crystal & symmetry & system & theory & remark & initial-state chemical shift of the Hf 4f binding energy with respect to the defect-free host, averaged over 2 atoms located 3.7 Å from the center of the defect [eV] & initial-state chemical shift of the Hf 4f binding energy with respect to the defect-free host, averaged over 2 atoms located 4.0 Å from the center of the defect [eV] \\
\hline
monoclinic hafnia & P2₁/c & barium atom occupying a hafnium lattice site paired with a barium atom occupying a hafnium lattice site, charge 0, on the O site with 3 Hf at 2.04 to 2.14 Å & r2SCAN & such values missed their lab check, which had only other elements; the frozen core may make Hf's shifts 10 to 20% too large & 0.04 & -0.07 \\